Simulation summary

## Al2ZnTe4 (Fd-3m)
HSE06 with spin-orbit coupling results
calculated bandgap energy: 0.9 eV

## Al4CuCoV (P4/mmm)
r²SCAN results
largest atomic magnetic moment: 1.68 Bohr magnetons
saturation magnetisation μ_0M_s: 0.23 T
absolute value of the spin polarization at EF: 17 %
energy gain of the FM state over the most stable alternative spin configuration: 20 meV per magnetic atom

## TaRuNa2O6 (R3)
r²SCAN results
ρ: 5.63 g/cm³
energy relative to the most stable decomposition products: 46 meV per atom
atomization energy per atom: 5.45 eV per atom

## Fe2Ba2O5 (P2_1)
a study of an altermagnet's splitting in HSE06 (with r2SCAN's k-mesh correction) results
remark: from a coarse k-mesh
HSE06 mean altermagnetic band splitting: 0.028 eV

## TlNi3AlO8 (R-3m)
r²SCAN results
enthalpy of formation: -1.4 eV per atom

## K2Te5 (C2/m)
r2SCAN+rVV10 results
volume: 37 A^3/atom

## Zr3Lu2O9 (P1)
r2SCAN, of the electrons alone, at long wavelengths results
optical refractive index: 2.131
refractive index anisotropy (Δn): 0.054

## Ni6Si2B (P-62m)
r²SCAN results
enthalpy of formation: -0.5 eV per atom

## ThHoSe2 (R-3m)
r²SCAN results
remark: 4f moments left out
magnetization M: 0.0 Bohr magnetons per atom

## AlAgB4S8 (C2)
r²SCAN results
volume: 16 A^3/atom

## Mn3KAsSe2 (Immm)
r2SCAN+rVV10 results
magnetization M: 0.0 Bohr magnetons per atom

## rhombohedral GeTe
r2SCANh results
calculated bandgap energy: 0.8 eV
experiment: optical gap 0.8 eV (crystalline, approximate absorption edge, probably Burstein-shifted above the true gap)